First-principles data

[DFT-LDA] RuH in Fm-3m, (110) surface, 7.0 Å film (remark: doubtful: it includes the strain energy of another functional's geometry): surface energy = 2.85 J/m2